compound & symmetry & system & method & remark & surface energy per unit area [J m-2] \\
\hline
V3Fe2(110) slab & P4/mmm, no. 123 & 4.1-Å-thick slab & DFT (r2SCAN) & doubtful: it includes the strain energy of another functional's geometry & 2.61 \\
In2NAs(110) slab & Pmc2_1, no. 26 & 10.1-Å-thick slab & BEEF-vdW & doubtful: it includes the strain energy of another functional's geometry & 0.49 \\
La2PtPd(11-20) slab & R-3m, no. 166 & 8.4-Å-thick slab & DFT (PBEsol) & - & 1.08 \\
Hf2VCN2(11-20) slab & P3m1, no. 156 & 4.7-Å-thick slab & hybrid DFT (HSE06) & doubtful: it includes the strain energy of another functional's geometry & 3.08 \\